crystal & functional & remark & activation enthalpy at 298 K (one step) [kJ/mol] & activation entropy at 298 K and 1 bar (one step) [J/(mol K)] \\
\hline
gas-phase reaction CH2CHCHCCCH2 → CH2CHCCCCH + H2 & PBE0-D3(BJ) & the same calculation in ωB97M-V missed its lab check on main-group barriers & 344.8 & -4 \\